Calculated properties

formula; theory; remark; mean adatom binding energy in the first ML, gas-phase atom reference (positive = bound) [eV]
coherent epitaxial Nb film on Au(100); PBEsol; "the same calculation in r2SCAN+rVV10 missed its lab check on wetting; the program warned about an electronic state"; 6.89